Calculated properties

Q: What does r²SCAN give for an added Rh atom in IrSi [Pnma] (having taken the site of one Ir, which it pushed off)?
A: The q$_{Bader}$(Rh) is -0.50 e, the μ(Rh) is 0 μ_B, the V$_{rel}$ is 19.3 Å³, the d$_{min}$(Rh-Si) is 2.39 angstrom and the d$_{min}$(Rh-Ir) is 2.78 angstrom.

Q: What does r2SCAN with half a core hole give for an O atom (neighbours Ga at 1.86 Å (which has 4 O), Ga at 1.91 Å (5 O), In at 2.14 Å (6 O); 3.73 Å from the defect) at an O vacancy (charge +2; the missing O was bonded to 1 In and 2 Ga; nearest metals Ga at 2.5 Å, In at 2.7 Å, In at 3.4 Å, Ga at 3.6 Å and Ga at 3.7 Å) in non-crystalline In-Ga oxide of metal composition In:Ga = 1:5 (remark: such values missed their lab check; a learned potential made the glass; includes a lasting rearrangement of the glass)?
A: The defect-induced shift of the same atom's O K-edge onset is -0.77 eV and the O K-edge XANES centroid shift (same atom, with defect minus without) is -0.01 eV.

Task: estimate the PBEsol on HSE06 geometries result for a pair made of Hf-site Ti and Hf-site Si (Ti$_{\mathrm{Hf}}$–Si$_{\mathrm{Hf}}$) in monoclinic HfO$_2$ (charge -1, spin 1/2, about C1 symmetry, nucleus: O with 1 Si at 1.65 Å, 1 Ti at 2.02 Å and 1 Hf at 2.08 Å, 2.02 Å from the atom with the most spin).
Answer: ¹⁷O hyperfine coupling (A$_{xx}$ + A$_{yy}$ + A$_{zz}$)/3 3.46 MHz, uniaxial hyperfine constant b of the oxygen-17 nucleus (A∥ = a + 2b) -0.98 MHz, eQV_zz/h at the ¹⁷O nucleus 1.80 MHz and site spin magnetisation (Voronoi-cell integration) 0.008 electrons

Q: What does r2SCAN+rVV10 give for perovskite BaZrO3 with 1 Ca for Ba in 8 formula units (stress-free, space group Pm, pseudocubic axes a ≤ b ≤ c) (remark: not checked against measurements; the perovskite cell's tilts and polarity may come from its cation order)?
A: The average bond angle at the anions bridging octahedra is 169.8 degrees and the largest departure of a unit-cell angle from 90° is 0.1 degrees.

Q: What does PBEsol give for PtAl2 [Fm-3m] (fluorite-type structure, in compression along [100], other stresses relaxed)?
A: The compressive true stress σ$_{true}$ at 0.8% compressive strain is 0.79 GPa, the compressive true stress σ$_{true}$ at 2% compressive strain is 2.02 GPa, the compressive true stress σ$_{true}$ at 4% compressive strain is 4.33 GPa, the compressive true stress σ$_{true}$ at 6% compressive strain is 7.29 GPa, the compressive true stress σ$_{true}$ at 8% compressive strain is 10.7 GPa and the compressive true stress σ$_{true}$ at 10% compressive strain is 14.5 GPa.

Q: What does ωB97X-D3(BJ) give for the gas-phase protolysis RhCl2I + HI → RhClI2 + HCl (remark: a ground state's spin is unsure)?
A: The entropy of reaction at 298 K and 1 bar is -11.4 J/(mol K) and the zero-point energy correction to the reaction enthalpy is 2.9 kJ mol⁻¹.

Task: estimate the r²SCAN result for an O atom (bonded to 4 Zn; 3.06 Å from the defect) at an O vacancy holding one H (charge +1; as H on metal; the missing O was bonded to 1 In and 3 Zn; nearest metals Zn at 1.9 Å, Zn at 1.9 Å, In at 2.4 Å, Zn at 2.8 Å and In at 3.0 Å) in amorphous In-Zn oxide (In:Zn = 1:2) (remark: such values missed their lab check; a learned potential made the glass; includes a lasting rearrangement of the glass).
Answer: nuclear quadrupole coupling constant C_Q of ¹⁷O 1.71 MHz and η$_Q$ 0.56

Q: What does HSE06 on r2SCAN geometries give for an O atom (bonded to 3 Ga at 1.82 to 1.97 Å) in amorphous phase of In-Ga-Zn-O with 1:4:1 cation stoichiometry (pristine, quenched model 5) (remark: such values missed their lab check; a learned potential made the glass)?
A: The nuclear quadrupole coupling constant C_Q of ¹⁷O is 5.90 MHz.

Task: estimate the HSE06 ΔSCF on r2SCAN geometries result for Si on Ga's site next to Te on P's site in zinc-blende GaP [F-43m] (charge 0, atom: Si with 3 P at 2.29 Å and 3 Ga at 2.91 to 2.92 Å, part of the defect) (remark: such values missed their lab check; one k-point can split like atoms by about 0.3 eV; the frozen core may make Si's shifts 10 to 20% too large).
Answer: Si 2p binding energy minus that of silicon substituting for gallium in charge state +1 -1.86 eV

Q: What does RPBE//rev-vdW-DF2 give for the dissociation of adsorbed SiF$_4$ into adsorbed SiF$_3$ and F on Pt(111) (remark: not checked against measurements)?
A: The ΔE of reaction with adsorbates at infinite separation is 1.28 eV.

Q: What does HSE06 give for Ge-site Rh (Rh$_{\mathrm{Ge}}$) in argutite (GeO$_2$) (charge +1, spin 1, about D2h symmetry, nucleus: O with 2 Ge at 1.90 to 1.91 Å and 1 Rh at 1.92 Å, 1.92 Å from the atom with the most spin, mean of 2 alike)?
A: The oxygen-17 hyperfine interaction tensor eigenvalue closest to zero is 2.12 MHz, the ¹⁷O HFC principal value A$_{ii}$ (second largest in magnitude) is 6.50 MHz, the principal component of A(¹⁷O) with the largest absolute value is -18.2 MHz and the core spin-polarisation contribution to A$_{iso}$(¹⁷O) is 7.22 MHz.

Q: What does r2SCAN-D4//ωB97X-D3(BJ) give for an intermediate local minimum on the gas-phase silylation path from RhCl(PF3)2 + SiHCl3 to Rh(SiCl3)(PF3)2 + HCl (singlet, whose only reacting bonds are the old Rh-Cl and the new Rh-Si) (remark: not checked against measurements)?
A: The ΔH_298 with respect to the isolated reactants is -102.1 kJ mol⁻¹.

Task: estimate the HSE06-D3(BJ)//r2SCAN+rVV10 result for the reaction N-ZrCl3* + NH3 + NH3 → N-ZrCl2(NH2)* + NH3·HCl (co-reactant's ligand exchange; following N-H* + ZrCl4 → N-ZrCl3* + HCl; the grafted Zr is bonded to one N and three NH2 of the surface) on beta-Si$_3$N$_4$ (0001) surface, 6.0 NH$_2$/nm² + 6.0 NH/nm² (periodic surface cell, 1.50 nm²) (remark: r2SCAN+rVV10 missed its lab check on barriers).
Answer: barrier height referenced to the adsorbed state 0.64 eV, relative energy of the transition state (zero = separated reactants) -0.29 eV and reverse activation energy from an intermediate 0.44 eV

Q: What does r2SCAN+rVV10 give for the etch step *InF + HF(g) → *InF-F + H (on 1 As) (HF splitting its H-F bond; once the site has reacted with 1 HF) on clean (110) facet of In$_{0.5}$Ga$_{0.5}$As (supercell cross-section 1.46 nm²) (remark: the alloy is an ordered stand-in; the saddle covers only a later part of the step)?
A: The change in zero-point energy from the adsorbed reactant to the transition state is -0.13 eV and the zero-point energy correction to the TS energy with respect to the isolated reactants is -0.08 eV.

Task: estimate the PBEsol result for randomly placed B atoms on N sites in ZrN [Fm-3m] (2.9 per 100 lattice sites, or 6% of the N sites).
Answer: typical nearest-neighbor distance d(B–B) 4.87 angstrom, typical separation of B from its nearest N neighbour 3.23 angstrom, typical separation of B from its nearest Zr neighbour 2.30 angstrom, typical nearest-neighbor distance d(N–N) 3.20 angstrom, typical separation of N from its nearest Zr neighbour 2.27 angstrom and typical nearest-neighbor distance d(Zr–Zr) 3.21 angstrom

Q: What does HSE06 on r2SCAN geometries give for an extra Ag atom in H-free amorphous silicon oxycarbide with 9% C (charge state +1, E$_F$ at midgap, averaged over the lowest-energy site of each cell) (remark: not checked against measurements; the glass is a bond-switching model)?
A: The solution energy relative to a free silver atom is -0.81 eV.

Q: What does r2SCAN+rVV10 give for I adsorbed on clean Ir(100), coverage 3.4 nm⁻² (1.18 nm^2 surface supercell) (remark: this method missed its lab check on level shifts)?
A: The electronic work function is 4.07 eV and the change in surface work function compared with the surface before modification is -1.66 eV.

Q: What does transition-state theory with Eckart tunneling on ωB97M-V//ωB97X-D3(BJ) give for the gas-phase ligand exchange RhH(CO)4 + In(CH3)3 → Rh(CH3)(CO)4 + InH(CH3)2 (remark: not checked against measurements; a far lower saddle may exist)?
A: The decadic logarithm of the fraction of reactive collisions in the infinite-pressure limit at 100 °C is -29.9, the decadic logarithm of the fraction of reactive collisions in the infinite-pressure limit at 200 °C is -24.9, the decadic logarithm of the fraction of reactive collisions in the infinite-pressure limit at 300 °C is -21.6 and the decadic logarithm of the fraction of reactive collisions in the infinite-pressure limit at 400 °C is -19.2.

Q: What does HSE06 give for Ti on Ga's site in GaAlSb2 [P-4m2] (an ordered alloy) (remark: this method missed its lab check on levels)?
A: The ZPL for capture of a valence-band hole (initial charge state -1) is 0.71 eV, the relaxation energy for hole capture in charge state -1 is 0.08 eV, the E$_{em}$ (radiative h⁺ capture, initial charge -1) is 0.63 eV and the PL FWHM (300 K, hole capture, initial charge -1) is 0.15 eV.

Task: estimate the r2SCAN+rVV10 with HSE06 band edges result for As-site Ni (Ni$_{\mathrm{As}}$) in alpha-As$_2$Te$_3$ [#12] (4i lattice site bonded to 6 Te, mean bond length 2.88 Å, best-case growth environment, elemental-referenced chemical potentials of -0.86 eV (Ni) and -0.02 eV (As)) (remark: not converged with the cell's size; not checked against measurements).
Answer: defect formation energy of the -3 charge state for E$_F$ at the valence band edge 3.66 eV

Task: estimate the r2SCAN+rVV10 with HSE06 band edges result for S-site P (P$_{\mathrm{S}}$) in stibnite Sb$_2$S$_3$ (Wyckoff position 4c, coordinated by 3 Sb at an average distance of 2.72 Å) (remark: an unsure finite-size correction; this method missed its lab check).
Answer: (+5/-1) level relative to the valence band maximum 0.66 eV and (+5/-1) level's depth below the conduction band minimum 1.16 eV

Q: What does r2SCAN+rVV10 give for W(NtBu)2(NMe2)2 adsorbed on hydroxylated bixbyite In2O3(111), with 3.4 bridging OH per nm² (adsorbed as the whole molecule, 0.56 per square nanometre) (remark: a bond of the surface opens)?
A: The shortest N_ads–In_surf bond distance is 2.46 angstrom, the shortest W_ads–O_surf bond distance is 2.09 angstrom, the minimum H-bond length, surface O-H···N (H···acceptor distance) is 2.15 angstrom, the largest Δd(W-N) on adsorption is 0.182 angstrom and the largest Δd(C-N) on adsorption is 0.029 angstrom.

Task: estimate the binary-encounter-Bethe (BEB) theory on G0W0 levels//ωB97X-D3(BJ) result for gaseous SbF4 (name: antimony tetrafluoride) (remark: not checked against measurements).
Answer: incident electron energy at maximum ionization cross section 108 eV

Task: estimate the r2SCAN+rVV10 result for Pca2₁ ZrO$_2$ with 12.5% La on cation sites, compensated by vacancies on 3.12% of O sites (Zr$_{28}$La$_4$O$_{62}$ SQS supercell, one configuration, matched to the polar phase's (001) plane at 0% biaxial strain, own lowest-energy orientation) (remark: the best-oriented polar phase is strongly distorted).
Answer: effective CN of La 7.4, mean La bond length 2.430 angstrom, effective CN of Zr 6.5, mean Zr bond length 2.146 angstrom, effective CN of O 3.3 and mean O bond length 2.162 angstrom